1. radium manganese niobium oxide Ra2MnNbO6 (I4/mmm, No. 139): r2SCAN+U electron effective mass 0.50 m_e
2. TlICl2 (P63/mmc, No. 194): r2SCAN+rVV10 electron effective mass 1.10 m_e
3. C8H8Br2CdN2S2 (P-1): r2SCAN+rVV10 electron effective mass 3.90 m_e
4. gold gallium sulfide AuGaS2 (Cc, No. 9): r2SCAN meta-GGA electron effective mass 0.42 m_e
5. manganese gallium sulfide MnGa2S4 (P-42m, No. 111): r2SCAN meta-GGA electron effective mass 0.33 m_e
6. barium gallium selenide BaGa2Se4 (I422, No. 97): r2SCAN+rVV10 electron effective mass 0.37 m_e
7. lead samarium indium bromide PbSmInBr6 (P-31c, No. 163): r2SCAN+rVV10 electron effective mass 2.00 m_e
8. titanium sulfide TiS3 (Cmcm, No. 63): r2SCAN+rVV10 electron effective mass 0.89 m_e
9. zinc gold gallium telluride Zn2AuGaTe4 (I-42m, No. 121): r2SCAN+rVV10 electron effective mass 0.08 m_e
10. C6H16N2O6 (P21, No. 4): r2SCAN+rVV10 electron effective mass 11.00 m_e
11. sodium tin phosphide Na5SnP3 (P21/c, No. 14): r2SCAN meta-GGA electron effective mass 0.85 m_e
12. Ag2CaGeS4 (I-42m, No. 121): r2SCAN meta-GGA electron effective mass 0.25 m_e
13. damaraite (Pb3O3HCl): r2SCAN+rVV10 electron effective mass 0.54 m_e
14. Rb2Ge3P3 (C2/m): r2SCAN+rVV10 electron effective mass 0.91 m_e
15. AuSeO3Cl (P-1, No. 2): r2SCAN+rVV10 electron effective mass 1.30 m_e
16. francium copper arsenide Fr3Cu3As2 (R-3m, No. 166): r2SCAN+rVV10 electron effective mass 0.45 m_e